DFT results

Calculations on the gas-phase ion-pair formation e⁻ + ScCl2(OiPr) → ScCl2⁻ + OiPr⁺ (rearranged) + e⁻ with ωB97M-V//ωB97X-D3(BJ) (remark: not checked against measurements) yield a thermochemical onset at 0 K of 9.06 eV.

Calculations on the gas-phase dissociative ionization e⁻ + VCl3I → VCl2I + Cl⁺ + 2 e⁻ with r2SCAN-D4//ωB97X-D3(BJ) (remark: not checked against measurements) yield a thermochemical onset at 0 K of 16.53 eV.